compound & symmetry & system & functional & remark & magnetic moment per atom [μB/atom] \\
\hline
CrAl3 & - & (0001) film, about 9 Å thick, with Zn for the outermost Al & PBEsol & - & 0.80 \\
iron silicide Fe$_5$Si & P$\bar{3}$m1 & (10$\bar{1}$0) face, film thickness 13.6 Å & HSE06 & - & 2.28 \\
Cs$_2$IrOCl$_5$ & Cmcm & (001) face, film thickness 17.3 Å & LDA & - & 0.22 \\
Hf3RhCo2 & P4/mmm & (101) surface, 11.9 Å film & HSE06 & - & 0.34 \\
Er-Ga compound ErGa & Cmcm & - & HSE06 & - & 1.64 \\
rhodium manganese nickel selenide RhMnNi$_2$Se$_8$ & C2/m & - & r2SCAN+rVV10 & not the ground state & 0.24 \\
Pt-Ni compound Pt$_3$Ni$_4$ & Immm & (010) face, film thickness 3.6 Å & WC & - & 0.60 \\
γ-MnO$_2$ & C2/m & (001) face, film thickness 10.5 Å & HSE06 & not the ground state & 1.00 \\
Tb-Hg compound TbHg & Pm$\bar{3}$m & (110) face, film thickness 5.2 Å & r2SCAN & - & 3.33 \\
ErAgSi & P-62m & - & PBEsol & - & 0.90 \\
platinum cobalt germanide PtCoGe & P3m1 & (11$\bar{2}$0) face, film thickness 8.1 Å & BEEF-vdW & - & 0.45 \\
Mn2Co3Si & Cmmm & (010) surface, 17.9 Å film & HISS & - & 1.88 \\
BaMnP$_2$S$_8$ & P$\bar{3}$ & - & PBEsol+U & - & 0.25 \\
Ta-Ru-Co-Ni compound Ta$_2$RuCo$_2$Ni$_3$ & Amm2 & - & rev-vdW-DF2 & - & 0.14 \\
Cd$_6$MgMnS$_4$Se$_4$ & P2/m & - & PBEsol & - & 0.30 \\
Mn-Co-Ga compound MnCo$_3$Ga$_4$ & P4/mmm & (110) face, film thickness 3.9 Å & PBEsol & - & 0.75 \\